| Compound | Symmetry | Theory | Result | measured |
|---|---|---|---|---|
| hcp Mg(0001) | - | r2SCAN meta-GGA | WF 3.8 eV | work function = 3.86 eV (hcp, (0001) face) |
| Rb2Mn2C12O12·2H2O | P2_1/c | HSE06 hybrid DFT | computed bandgap 3.6 eV | - |
| SrLu7Nb8C16 (strontium lutetium niobium carbide) | P-1 | r2SCAN meta-GGA | magnetic moment per atom 0.0 μ_B/atom | - |
| wolframite-type MnMoO4 | - | r2SCANh | max. atomic moment 4.09 Bohr magnetons; spontaneous magnetization 0.00 T; energy advantage of parallel spin alignment over the best alternative arrangement -20 meV per magnetic atom | - |
| TiTa4S10 (titanium tantalum sulfide) | R3m | r2SCAN meta-GGA | volumetric mass density 5.88 g/cm³; formation energy with respect to competing phases 36 meV atom⁻¹; crystal binding energy relative to isolated atoms 5.63 eV/atom; total DOS at the Fermi energy 0.55 per eV per atom | - |
| Chevrel phase CdMo6Se8(10-11) | - | r2SCAN meta-GGA | surface energy per unit area 0.3 J/m² | - |
| ScTaB4 (scandium tantalum boride) | Immm | a learned potential, on slabs that it relaxed and DFT didn't | mean surface energy γ of the equilibrium morphology (slabs relaxed by ML force field, not by DFT) 3.32 J/m²; Wulff area fraction of the main facet family from slabs relaxed with a machine-learning potential but not with DFT 51 %; flatness of the Wulff polyhedron based on surface slabs relaxed only with a machine-learned force field 1.028; elongation of the Wulff construction from slabs optimized with a machine learning interatomic potential but not with DFT 1.01; Wulff shape sphericity (MLIP-relaxed slabs, no DFT relaxation) 0.93 | - |
| CaAg2Bi2 | Cmcm | r2SCAN+rVV10 | G-modulus 19 GPa; Young modulus 49 GPa | - |